Simulation summary

* gaseous Rh(NMe2)2, name: bis(dimethylamido)rhodium: ωB97X-D3(BJ) Hirshfeld charge on the Rh atom 0.26 e, Hirshfeld charge on each dimethylamido ligand -0.13 e, Hirshfeld spin population on the Rh atom 0.91, Hirshfeld spin population on each dimethylamido ligand 0.04
* gaseous RhO(OH)⁺, doublet, cation of: hydroxooxorhodium: ωB97X-D3(BJ) Hirshfeld charge on the Rh atom 1.07 e, Hirshfeld charge on the lone O on the central Rh -0.07 e, Hirshfeld charge on the hydroxo ligand 0.00 e, Hirshfeld spin population on the Rh atom 0.46, Hirshfeld spin population on the lone O on the central Rh 0.60, Hirshfeld spin population on the hydroxo ligand -0.06
* gaseous RhFCl2⁻, quartet, anion of: dichlorofluororhodium: ωB97X-D3(BJ) (remark: a ground state's spin is unsure) Hirshfeld charge on the Rh atom 0.39 e, Hirshfeld charge on the F atom -0.45 e, Hirshfeld charge on each Cl atom -0.47 e, Hirshfeld spin population on the Rh atom 2.45, Hirshfeld spin population on the F atom 0.18, Hirshfeld spin population on each Cl atom 0.18
* gaseous RhOCl2, name: dichlorooxorhodium: ωB97X-D3(BJ) Hirshfeld charge on the Rh atom 0.55 e, Hirshfeld charge on the O atom -0.19 e, Hirshfeld charge on each Cl atom -0.18 e, Hirshfeld spin population on the Rh atom 0.55, Hirshfeld spin population on the O atom 0.43, Hirshfeld spin population on each Cl atom 0.01
* gaseous RhH(OAc)2⁻, doublet, anion of: bis(acetato)hydridorhodium: ωB97X-D3(BJ) Hirshfeld charge on the Rh atom 0.27 e, Hirshfeld charge on the lone H on the central Rh -0.14 e, least positive Hirshfeld charge on one acetato ligand -0.58 e, most positive Hirshfeld charge on one acetato ligand -0.55 e, Hirshfeld spin population on the Rh atom 0.94, Hirshfeld spin population on the lone H on the central Rh 0.00
* gaseous RhMeCl2, name: dichloro(methyl)rhodium: ωB97X-D3(BJ) (remark: a ground state's spin is unsure) Hirshfeld charge on the Rh atom 0.47 e, Hirshfeld charge on the methyl ligand 0.00 e, Hirshfeld charge on each Cl atom -0.24 e, Hirshfeld spin population on the Rh atom 1.61, Hirshfeld spin population on the methyl ligand -0.02, Hirshfeld spin population on each Cl atom 0.20
* gaseous RhCl(CO)⁺, doublet, cation of: carbonylchlororhodium: ωB97X-D3(BJ) Hirshfeld charge on the Rh atom 0.79 e, Hirshfeld charge on the Cl atom -0.04 e, Hirshfeld charge on the carbonyl ligand 0.24 e, Hirshfeld spin population on the Rh atom 1.00, Hirshfeld spin population on the Cl atom -0.02, Hirshfeld spin population on the carbonyl ligand 0.02
* gaseous Rh(N2)⁻, singlet, anion of: (dinitrogen)rhodium: ωB97X-D3(BJ) Hirshfeld charge on the Rh atom -0.65 e, Hirshfeld charge on the dinitrogen ligand -0.35 e
* gaseous Rh(iPr-amd)(CO)⁻, doublet, anion of: carbonyl(N,N'-diisopropylacetamidinato)rhodium: ωB97X-D3(BJ) Hirshfeld charge on the Rh atom -0.03 e, Hirshfeld charge on the N,N'-diisopropylacetamidinato ligand -0.56 e, Hirshfeld charge on the carbonyl ligand -0.41 e, Hirshfeld spin population on the Rh atom 0.84, Hirshfeld spin population on the N,N'-diisopropylacetamidinato ligand 0.10, Hirshfeld spin population on the carbonyl ligand 0.06
* gaseous RhI⁺, quartet, cation of: rhodium monoiodide: ωB97X-D3(BJ) (remark: a ground state's spin is unsure) Hirshfeld charge on the Rh atom 0.69 e, Hirshfeld charge on the I atom 0.30 e, Hirshfeld spin population on the Rh atom 2.14, Hirshfeld spin population on the I atom 0.86
* gaseous Rh(thd)(CO)⁺, doublet, cation of: carbonyl(2,2,6,6-tetramethyl-3,5-heptanedionato)rhodium: ωB97X-D3(BJ) Hirshfeld charge on the Rh atom 0.67 e, Hirshfeld charge on the 2,2,6,6-tetramethyl-3,5-heptanedionato ligand 0.17 e, Hirshfeld charge on the carbonyl ligand 0.17 e, Hirshfeld spin population on the Rh atom 0.97, Hirshfeld spin population on the 2,2,6,6-tetramethyl-3,5-heptanedionato ligand 0.02, Hirshfeld spin population on the carbonyl ligand 0.00
* gaseous Rh(hfac)(CO)2⁻, doublet, anion of: dicarbonyl(hexafluoroacetylacetonato)rhodium: ωB97X-D3(BJ) Hirshfeld charge on the Rh atom 0.30 e, Hirshfeld charge on the hexafluoroacetylacetonato ligand -1.11 e, Hirshfeld charge on each carbonyl ligand -0.09 e, Hirshfeld spin population on the Rh atom 0.01, Hirshfeld spin population on the hexafluoroacetylacetonato ligand 0.99, Hirshfeld spin population on each carbonyl ligand 0.00
* gaseous Rh(PF3)3⁺, singlet, cation of: tris(trifluorophosphine)rhodium: ωB97X-D3(BJ) Hirshfeld charge on the Rh atom 0.17 e, least positive Hirshfeld charge on one trifluorophosphine ligand 0.26 e, most positive Hirshfeld charge on one trifluorophosphine ligand 0.28 e
* gaseous RhCp(CO)2⁺, doublet, cation of: dicarbonyl(cyclopentadienyl)rhodium: ωB97X-D3(BJ) Hirshfeld charge on the Rh atom 0.39 e, Hirshfeld charge on the cyclopentadienyl ligand 0.36 e, Hirshfeld charge on each carbonyl ligand 0.13 e, Hirshfeld spin population on the Rh atom 0.58, Hirshfeld spin population on the cyclopentadienyl ligand 0.31, Hirshfeld spin population on each carbonyl ligand 0.05